## RhCl(CO)2(ads) on (Al,Rh)-terminated RhAl(110) with C2H5(ads) already present at 4.0 nm⁻², 1.01 nm² surface supercell
RPBE//rev-vdW-DF2 results
remark: the same calculation in rev-vdW-DF2 missed its lab check on clean surfaces
binding energy to the surface (negative if bound): -0.88 eV

## hydroxylated monoclinic HfO2(-111), with 2.3 terminal OH and 2.3 bridging OH per nm², reaction O-H* + NbF5 → O-NbF4* + HF (first ligand exchange), 1.31 nm² cell
RPBE//r²SCAN+rVV10 results
remark: r2SCAN+rVV10 missed its lab check on barriers; other bonds change too
E_act (adsorbed reactants → TS): 0.82 eV
largest energy rise from any state to any later state along the reaction coordinate, including product desorption: 0.82 eV

## amorphous InGaZnO_x (In/Ga/Zn molar ratio 1/3/6), O atom (bonded to 1 In and 2 Zn; 2.92 Å from the defect) at interstitial H (charge -1; as H on metal; nearest metals Zn at 1.6 Å, Zn at 1.7 Å, Zn at 2.9 Å, Zn at 3.1 Å and Zn at 3.2 Å)
r2SCAN results
remark: not checked against measurements; a learned potential made the glass; usually not the lowest form at this charge; includes a lasting rearrangement of the glass; without the cell's charged background, about 0.2 eV higher per unit of positive charge; with the core hole its sign may differ
O 1s BE shift (initial state only) vs. mean O BE of the defect-free film: -0.31 eV
initial-state chemical shift of the O 1s XPS binding energy from the same atom's defect-free value: -0.09 eV

## amorphous InGaZnO_x (In/Ga/Zn molar ratio 2/1/3), H atom (neighbours Zn at 1.66 Å (which has 2 O), In at 1.79 Å (5 O); nearest O at 2.62 and 2.64 Å) at an O vacancy with one H 3.0 Å away (charge 0; as H on metal; the missing O was bonded to 2 In and 2 Zn; the metals nearest to the vacant site are In at 1.8 Å, Zn at 2.1 Å, Zn at 2.1 Å, Zn at 2.5 Å and Zn at 3.4 Å)
r2SCAN results
remark: not checked against measurements; a learned potential made the glass; the structure isn't a minimum in HSE06; this form is never the stable one in HSE06
¹H isotropic hyperfine parameter a: 20.2 MHz
¹H HFCC (smallest-magnitude principal component): 18.5 MHz
middle eigenvalue of the ¹H hyperfine matrix (ordered by magnitude): 18.9 MHz
A_max(¹H) (hyperfine principal value of largest magnitude): 23.0 MHz

## initially bare bixbyite Y2O3(111), after replacing 3.1 O per nm² by S, 1.94 nm² cell
r²SCAN+rVV10 results
remark: from a provisional projection
mean ICOHP for S-Y pairs where the added S binds to 3 Y: -3.75 eV
mean S-Y bond order (ICOBI) for added S bonded to 3 Y: 0.67

## near-interface O interstitial in Al2O3/Si(001), 1.9 Å into the Si from interface 2, the lower (001) face of Si against Al2O3, bonded to 2 Si at charge 0, bonded to 2 Si at charge -2, Fermi level at the VBM of Si, against O2 molecules
r2SCAN results
remark: one site in one model; its rebonding leaves an atom further out short of a bond; its depth differs with its charge; not checked against measurements
formation energy, charge state -1: -2.51 eV

## bare β-Ga2O3(010), reaction Ga* + 3 Hdmae(g) → Ga vacancy holding 3 H + Ga(dmae)3(g) (dmae = 2-dimethylaminoethoxide) at a top Ga atom (originally bonded to 3 O), 1.37 nm² cell
r²SCAN+rVV10 results
remark: this method missed its lab check on which materials etch; the surface is metastable, as it has a lower form
overall reaction energy per removed atom: -3.56 eV

## anatase TiO2 supercell of 16 formula units with 1 Bi and 1 Ta substituting for Ti, lowest in energy of the arrangements tried, relaxed to σij = 0, P1 space group, ideal anatase frame with a ≤ b, one domain, fixed-strain response at 0 K
PBEsol results
remark: the same calculation in r2SCAN+rVV10 missed its lab check; the cell is polar, so this may be a frozen ferroelectric's response
average static permittivity ⟨εs⟩: 45.3
εs along a: 47.5
static εr along b: 60.9
static relative permittivity along the c axis: 27.5

## O vacancy with 2 added F atoms near the amorphous ZrO2/amorphous SiO2 interface, in the amorphous ZrO2, 1.2 Å away from interface 1
r2SCAN results
remark: one site in one model; not checked against measurements
total binding energy with respect to 2 isolated F atoms (positive = stable), with the charge state held at 0: 12.40 eV
−ΔE for the capture of 2 free F atoms, EF at the CBM of a-ZrO2: 12.40 eV

## H-saturated Si(100)-2×1 (two H per dimer, one on each Si), reaction Si-H* + BCl3 → Si-Cl* + BHCl2 (ligand's swap with surface hydrogen), 1.18 nm² surface cell
r²SCAN+rVV10 results
remark: its k-points omit Γ, so the gap may be too wide
energy of the slab's lowest unoccupied state relative to the vacuum level after reaction and removal of any gas-phase product: -3.78 eV

## aqueous cleavage of the Ge-O bond of GeH2(GeH3)-OH (a cluster model of germanium) by F⁻, 3 additional explicit water molecules, 1 M etchant, associative mechanism
PBE0-D3(BJ)/SMD//B3LYP-D4 results
remark: this method missed its lab check
ΔG of the product complex vs. separated reactants (25 °C): 82.8 kJ/mol

## wurtzite AlN [P63mc], Ge on Al's site next to Ti on Al's site, charge -2, atom: Ge with 3 N at 1.99 to 2.10 Å and 1 Ti at 2.40 Å, part of the defect
r²SCAN ΔSCF results
remark: such values missed their lab check
Ge 2p XPS chemical shift vs. Ge on the Al site (q = +1): -3.52 eV
Ge 2p initial-state CLS vs. Ge_Al (q = +1): -3.02 eV
Ge 2p XPS shift due to final-state effects (referenced to germanium substituting for aluminum in the +1 charge state): -0.50 eV